Simulation summary

Na2AgCoCl6 (P-3m1) / PBEsol / ΔHf -1.02 eV atom⁻¹
Cu3CoPt2Ni2 (Pmmm, no. 47) / PET-OMat-S (machine-learned potential) (remark: without LO-TO splitting) / ω_max(Γ) 238 cm-1
Cd3PbSe4 (Pm-3m, no. 221) / PET-MAD-S 1.6 (machine-learned potential) / atomic volume 24.7 Å3/atom
Zr2MoC2 (P-6m2), on the lattice of Ti2MoC2 / PBEsol / DOS within ~0.2 eV of EF 0.301 states/eV per atom